| formula | system | functional | remark | result |
|---|---|---|---|---|
| bare Ru(0001) | ordered monolayer of the thiol C11H22S (R-SH → RS* + ½ H2, R = undec-10-enyl), 4.54 molecules per nm², 2 per cell | rev-vdW-DF2 | this kind of calculation missed its lab check | monolayer thickness d between the uppermost atoms of the uncoated substrate and of the molecules, neglecting H 12.9 Å |
| amorphous SiO2 with 4.1 OH per nm² | reaction SiMe(NMe2)3 → SiC7H21N3(H)* (in which the surface's O-H bond parts, with what it took from the surface in brackets; SiMe(NMe2)3 = tris(dimethylamino)(methyl)silane), 1.45 nm² cell, gas at 10 Pa | transition-state theory on rev-vdW-DF2//r2SCAN+rVV10 | this method missed its lab check on sticking probabilities; one patch of a glass that a learned potential made; the adsorbed and transition states count from slightly different forms of the surface; the reference surface relaxed to a lower form; the slab has a lower form | Arrhenius activation energy for reaction from the adsorbed state (250 °C) 0.22 eV; base-10 logarithm of the unimolecular rate constant from the adsorbed state in s⁻¹ at 250 °C 12.0; log10 of the site-normalised forward rate (s⁻¹) at 250 °C, reverse step neglected 4.2 |